Computed values

(101) NbV$_{5}$W$_{4}$ surface (P4/mmm, No. 123), slab thickness = 12.0 Å by r2SCAN+SOC => work function 3.95 eV
MnPtSe4 (C2/m) by rVV10 (remark: not the ground state) => total magnetic moment per atom 0.46 μB per atom